r²SCAN gives Pt8 Sb1 Zn2 (space group #12) a quadrupole coupling size (Sb) of 179 MHz and a highest NQR line (Sb) of 52.0 MHz.
r²SCAN predicts that Zr4MnN2 (space group Cmcm) has a quadrupole coupling size (N) of 0.266 MHz and a highest NQR line (N) of 0.251 MHz.
r²SCAN gives ordered Ba<sub>0.5</sub>Sr<sub>0.5</sub>La<sub>2</sub>O<sub>4</sub> (space group #26) a quadrupole coupling size (Sr) of 39.5 MHz and a highest NQR line (Sr) of 6.59 MHz.
r²SCAN predicts that Au3 Ca2 Ga4 Zn1 (space group #115) has a quadrupole coupling size (Zn) of 4.16 MHz and a highest NQR line (Zn) of 1.25 MHz.